Computed values

* amorphous InGaZnO4 (cooled at 270 K/ps), O atom (neighbours Ga at 1.92 Å (which has 4 O), Zn at 2.03 Å (4 O), Zn at 2.07 Å (3 O), In at 2.12 Å (5 O); 2.48 Å from the defect) at an O vacancy (charge 0; the missing O was bonded to 2 In and 1 Zn; nearest metals Zn at 1.7 Å, In at 1.9 Å, In at 2.4 Å, Zn at 2.9 Å and Zn at 3.1 Å): LAK on r2SCAN geometries (remark: such values missed their lab check; a learned potential made the glass) ¹⁷O NMR quadrupolar coupling parameter C_Q -2.52 MHz, quadrupole asymmetry parameter η 0.59